Calculated properties

CdCl₆CrNa [P3̄1c] by r²SCAN+U+rVV10 => calculated E_g (direct) 2.87 eV
Cu₂Se₂TeZr [C2/m] by HSE06 hybrid DFT => calculated E_g (direct) 0.84 eV, calculated energy gap including spin-orbit interaction 0.46 eV, calculated direct band gap with SOC 0.77 eV
BaS₄SiZn [Fdd2] by HSE06 hybrid DFT => calculated E_g (direct) 4.26 eV, calculated energy gap including spin-orbit interaction 4.14 eV
Cr₂F₂OSe₂Sr₂ [I4/mmm] by HSE06 hybrid DFT => calculated E_g (direct) 1.74 eV
KLiO₂Pb [C2/m] by HSE06 hybrid DFT => calculated E_g (direct) 3.57 eV, calculated energy gap including spin-orbit interaction 3.32 eV, calculated direct band gap with SOC 3.55 eV
Y2ZnSe4 [Fd-3m] by HSE06 hybrid DFT => calculated E_g (direct) 1.06 eV, calculated energy gap including spin-orbit interaction 0.91 eV, calculated direct band gap with SOC 0.91 eV
Na₂O₄Te [Pbcn] by HSE06 hybrid DFT => calculated E_g (direct) 3.89 eV, calculated energy gap including spin-orbit interaction 3.90 eV, calculated direct band gap with SOC 3.90 eV
O₄ScTa [P2₁/c] by GW (G0W0 from r²SCAN) => calculated E_g (direct) 4.56 eV, spectral weight of the quasiparticle peak at the VBM 0.76, quasiparticle weight at the conduction band minimum 0.81, calculated energy gap including spin-orbit interaction 4.55 eV, calculated direct band gap with SOC 4.55 eV